Formula	Case	Method	Remark	Result
cyclo[CH(CH2CH3)CH2CH2CH2CH2CH2] adsorbed on Ru(10-11)	-	rev-vdW-DF2	-	ΔZPE_ads -0.1 eV; total net Bader charge summed over the adsorbate atoms 0.03 e; ΔΦ upon adsorption (1 adsorbate per 0.93 nm²) -0.99 eV; highest adsorbate normal-mode frequency (harmonic approximation) 3023 cm-1
gaseous ethylmethylamine (HNEtMe)	C atom (bonded to 2 H, N and C), molecule in vacuo	HSE06 ΔSCF on r²SCAN+rVV10 geometries	-	carbon 1s ionisation energy referred to the vacuum level and calibrated against one measured line 291.35 eV; XPS chemical shift of C 1s vs. C bonded to 4 H in CH4(g) 0.51 eV
non-crystalline Si3N4 with 4.3 surface NH2 and 4.3 surface NH per square nanometer	reaction N-H* + AlH3(NMe3) → N-AlH2(NMe3)* + H2 (AlH3(NMe3) = trihydrido(trimethylamine)aluminium), 1.16 nm² surface unit cell	r²SCAN+rVV10	one patch of a glass that a learned potential made; the slab has a lower form	Bader net atomic charge of the reacting N at the saddle point -1.77 e; Bader net atomic charge of the reacting Al at the saddle point 2.45 e
gas-phase dissociative ionization e⁻ + SiCl(NMe2)2 → Si(NMe2)2 + Cl⁺ + 2 e⁻	-	PBE0-D3(BJ)//ωB97X-D3(BJ)	not checked against measurements	thermochemical threshold Eth(0 K) 16.03 eV
amorphous InGaZnO4 quenched at 3 K/ps	O atom (bonded to 1 In, 1 Ga and 2 Zn; to 2 In and 1 Zn without the defect; 2.60 Å from the defect) at interstitial H (charge -1; as a hydroxyl; nearest metals Ga at 2.4 Å, Ga at 2.5 Å, Zn at 2.5 Å, Ga at 2.6 Å and In at 2.7 Å)	r²SCAN	not checked against measurements; a learned potential made the glass; metals trap two of the electrons, and in HSE06 such forms are almost never as stable as charge +1; includes a lasting rearrangement of the glass; without the cell's charged background, about 0.2 eV higher per unit of positive charge; with the core hole its sign may differ	initial-state ΔBE(O 1s) vs. the O mean in the defect-free film -0.49 eV; ΔEB(O 1s, initial state) with respect to the same site in the defect-free cell -0.06 eV
a free-standing (210) film of 5 cation layers cut from rock salt (Fm-3m) MgO	bare	PBEsol on r²SCAN+rVV10 geometries	not checked against measurements	surface energy (mean of both faces) 1.84 J m⁻²; energy relative to the bulk rock salt (Fm-3m) phase 901.7 meV per cation; vacuum-level difference ΔE_vac between the two sides (absolute value) 0.00 eV
CsCl-type RhZn	-	r²SCAN+SOC + Boltzmann transport	the same calculation in r2SCAN missed its lab check	intrinsic (phonon-limited) resistivity ρ at 295 K 5.04 micro-ohm cm; intrinsic (phonon-limited) resistivity ρ at 373 K 6.46 micro-ohm cm; intrinsic (phonon-limited) resistivity ρ at 673 K 11.8 micro-ohm cm
TaCl2(OH) + Cl⁻ channel of DEA to gaseous TaCl3(OH)	-	PBE0-D3(BJ)//ωB97X-D3(BJ)	not checked against measurements; a ground state's spin is unsure	thermochemical threshold Eth(0 K) 0.83 eV
amorphous In-Zn oxide (In:Zn = 1:3)	Zn atom (bonded to 5 O; 2.56 Å from the defect) at interstitial H (charge +1; as a hydroxyl; nearest metals Zn at 2.3 Å, Zn at 2.4 Å, Zn at 2.4 Å, Zn at 2.6 Å and Zn at 2.6 Å)	r²SCAN	such values missed their lab check; a learned potential made the glass; the sign means little, as η is near 1	⁶⁷Zn NMR quadrupolar coupling parameter C_Q 9.7 MHz; asymmetry parameter of the nuclear quadrupole interaction 0.94
single substitutional As impurity in the surface plane of Mo(110)	-	rev-vdW-DF2	this method missed its lab check on pure metals	ΔE_sub (As from AsH3(g) − 3/2 H2(g), Mo to Mo(s)) -2.58 eV; ΔE_seg (this site minus the equivalent site at 4.4 Å depth) -2.12 eV
single Br_Si defect 0.5 Å beneath the Si-terminated t-MoSi2(112) surface	structural relaxation displaces bromine from the site	r²SCAN+rVV10 on rescaled rev-vdW-DF2 geometries	the same calculation in rev-vdW-DF2 missed its lab check on pure metals	formation energy of substitutional Br on the Si site relative to HBr(g) − 1/2 H2(g) and Si(s) -0.54 eV; ΔE_seg (this site minus the equivalent site at 4.4 Å depth) -4.60 eV
atomic Ni adsorbed on Al/Ni-terminated NiAl(110) precovered with 7.5 Al(CH3) per nm²	0.94 nm² surface supercell	r²SCAN+rVV10//rev-vdW-DF2	the same calculation in rev-vdW-DF2 missed its lab check on clean surfaces	formation energy with respect to Ni(s) -0.39 eV; E_ads − E_ads(clean surface), positive if weaker -1.59 eV